Simulation summary

* HgCd5Te6 [C2/m, #12], pressurized to 1 GPa: GGA-PBE theoretical band gap 0.00 eV
* Co3PtGeSi3 [R3], +1.2% biaxial strain in the (0001) plane: GGA-PBE ε⊥ (normal to the (0001) plane) -1.008 %
* SnPt2Si [Pmn2_1, #31], ε_biax = -2% in the (001) plane: GGA-PBEsol average volume per atom 16.7 A^3/atom
* Mo2WZrS8 [Pmm2, #25], +2% strain along [100], no Poisson relaxation: optB88-vdW energy relative to the unstrained structure 4.565 meV atom⁻¹, uniaxial stress (+ tensile, − compressive) 3.576 GPa
* TiCrCN [P4/mmm, #123]: GGA-PBEsol (remark: not the ground state; doubtful: it includes the strain energy of another functional's geometry) formation energy from the elements -0.76 eV atom⁻¹
* In2GeSiO7 [Cm, #8], ε_biax = -2% in the (001) plane: GGA-PBEsol average volume per atom 12.1 A^3/atom
* In4PAsSb2 [R3m, #160]: PET-MAD-S 1.6 (machine-learned potential) elastic constant C44 20.01 GPa
* CoBaCO2 [P4/mmm, #123]: r2SCAN meta-GGA net magnetic moment μ 0.09 μB/atom
* CuPt-ordered In2SbAs [R3m], -2.4% biaxial strain in the (0001) plane: PET-OMat-S (machine-learned potential) energy relative to the unstrained structure 10.45 meV atom⁻¹, average in-plane stress (tensile positive) -2.162 GPa
* 3R-MoS2 [R3m, #160]: PBE0@PBE theoretical band gap 1.89 eV
* HfSi4C5 [R3m, #160]: GGA-PBE CBM effective mass 0.94 m_e
* Sn4AgFe6 [R-3m, #166]: DFT-LDA electronic DOS in a window of about ±0.4 eV centered on the Fermi energy 0.798 states/eV per atom, spin polarization P close to the Fermi level -36.85 %, largest local spin magnetic moment μ_spin 2.003 Bohr magnetons